D022 NbPd3 (I4/mmm) was studied in GGA-PBEsol, where its density of states within about 0.2 eV of the Fermi level equals 0.497 states/eV per atom and its mean Fermi velocity equals 4.439 10⁵ m/s.